We ran r²SCAN on α-Ga2O3 (R-3c) with Al on 1.56% of the Ga sites (6.5×10²⁰ cm⁻³) (periodic array of neutral dopants, at the undoped r2SCAN lattice, no spin-orbit coupling) (remark: not checked against measurements) and found that its relative conduction band velocity at E_F assuming one electron per dopant (doped over undoped, with the dopant-array band-folding correction) is 0.99, its conduction-band unfolding weight at the nominal Fermi energy for one electron per impurity is 100 %, its fraction of conduction-band weight on aluminum at the level one electron per dopant would fill to is 0.2 % and its host CB weight on the substitution site before doping (at E_F for one electron per dopant) is 0.8 %.